compound  system  method  remark  result
c-[CCCHCHCHCH]* + O* → c-[CCCCHCHCH]* + OH* on Mo(321)  -  optB88-vdW//rev-vdW-DF2  not checked against measurements  reaction energy at infinite separation of the adsorbed species 0.77 eV
bare W(110) surface  reaction [C4H7O]* + Mo(PhEt)2 → [C4H7O]Mo(PhEt)* + PhEt (Mo(PhEt)2 = bis(ethylbenzene)molybdenum) at a full inhibitor layer of butanal (bound by butanal → C4H7O* + ½ H2; 4.0 per nm²), slab cell with a surface area of 1.48 nm²  rev-vdW-DF2//r²SCAN+rVV10  not checked against measurements; the separated products may be too high  reaction energy to the fully separated products, referenced to the separated reactants 1.55 eV
CH2CH2CCCHCHC(a) → CHCH2CCCHCHC(a) + H(a) on the Ir(211) facet  -  optB88-vdW//rev-vdW-DF2  not checked against measurements  reaction energy at infinite separation of the adsorbed species -0.19 eV
bare C54-TiSi2(001)  reaction aniline → C6H6N* + H* (by C-H scission), 1.57 nm² cell  RPBE//r²SCAN+rVV10  not checked against measurements; the slab has a lower form  adsorbed-product state energy with respect to the isolated reactants 0.10 eV
a-Si3N4 surface bearing 4.3 NH2 groups and 4.3 NH groups per nm²  reaction N-H* + Ru(tmm)(CO)3 → N-Ru(CO)3(tmm·H)* (Ru(tmm)(CO)3 = tricarbonyl(trimethylenemethane)ruthenium) at a full inhibitor layer of methanesulfonic acid (bound by MeSO3H + NH2* → CH3SO3* + NH3; 3.4 per nm²), slab cell with a surface area of 1.16 nm²  ωB97M-V//r²SCAN+rVV10  not checked against measurements; its edge-sharing tetrahedra may be unusually reactive; one patch of a glass that a learned potential made; the slab has a lower form  adsorbed-product state energy with respect to the isolated reactants 0.75 eV
elementary step SiCl4* → SiCl3* + Cl* on the Si-terminated (011) surface of IrSi (axes b < a < c)  -  rev-vdW-DF2  not checked against measurements  reaction energy at infinite separation of the adsorbed species -1.71 eV
otherwise H-passivated Si(001)-(2×1) surface with the first atom dimerized with a single As atom  reaction Cl* + H* → HCl(g) (recombinative desorption) at neighbouring atoms of two dimers in one row (Si-Cl and Si-H), As without H, 2.36 nm² supercell  r²SCAN+rVV10  not checked against measurements  reaction energy with products at infinite separation 3.21 eV
Ta(NH3)Br5* → Ta(NH3)Br4* + Br* on the N-terminated ε-TaN(10-11) surface  -  rev-vdW-DF2  this method puts whole depositions too far uphill  reaction energy at infinite separation of the adsorbed species -3.50 eV
Rh–ring bond cleavage in Rh(cyclo[CCHCHCHCH])(CO)2* on Rh(211) to give adsorbed Rh(CO)2 and adsorbed cyclo[CCHCHCHCH]  -  r²SCAN+rVV10//rev-vdW-DF2  this method puts whole depositions too far uphill; the slab's lower magnetic state isn't used  reaction energy at infinite separation of the adsorbed species -0.35 eV
bare Cu(111)  reaction [C2H5O]* + Ru(EtCp)2 → EtCp* + [C2H5O]Ru(EtCp) (Ru(EtCp)2 = bis(ethylcyclopentadienyl)ruthenium) at a full inhibitor layer of ethanol (bound by EtOH → C2H5O* + ½ H2; 4.7 per nm²), 1.48 nm² cell  r²SCAN+rVV10  not checked against measurements  reaction energy to the fully separated products, referenced to the separated reactants 2.24 eV
bare Ru(0001)  reaction Ti(NMe2)4 → Ti(NMe2)3* + NMe2* (Ti(NMe2)4 = tetrakis(dimethylamido)titanium) at a full inhibitor layer of aniline (bound by aniline → C6H6N* + ½ H2; 1.9 per nm²), 1.57 nm² cell  r²SCAN+rVV10  not checked against measurements  adsorbed-product state energy with respect to the isolated reactants -0.66 eV
surface reaction CH3CH(CH3)CH3_ads → CH3CH(CH2)CH3_ads + H_ads on IrAl(110), Al/Ir termination  -  optB88-vdW//rev-vdW-DF2  not checked against measurements  reaction energy at infinite separation of the adsorbed species 0.15 eV